First-principles data

Crystal & Symmetry & Functional & Bulk modulus B_0 [GPa] \\
\hline
CdAl & P63/mmc & r2SCAN & 60 \\
BaRu2Ga6 & I4/mmm & r2SCAN & 83 \\